| Crystal | Symmetry | Case | Method | Remark | Effective mass of electrons [m_e] |
|---|---|---|---|---|---|
| orthorhombic yttrium tantalum oxide Y3TaO7 | Cmmm | using the La3TaO7 cell parameters | vdW-DF-cx | doubtful | 0.68 |